crystal  space group  method  Drude plasma energy ħΩ_p [eV]  rms band velocity at the Fermi level [×10⁵ m/s]  ρλ [×10⁻¹⁶ Ω m²]  ω_p,min [eV]  max. plasma freq. [eV]  ρ_0λ along the best axis [×10⁻¹⁶ Ω m²]
Ta₅Ga₃  I4/mcm  DFT-r2SCAN  2.68  2.88  22.3  1.96  3.73  13.5
Zr₃Ni₄Ge₂Si₂  Immm  DFT-r2SCAN  1.60  2.87  74.3  0.94  1.95  55.4